Calculations on CrVH in Cm, #8 ((001) biaxial strain, ε = +3%) with PET-MAD-S 1.6 (machine-learned potential) yield a volume of 9.2 Å³/atom.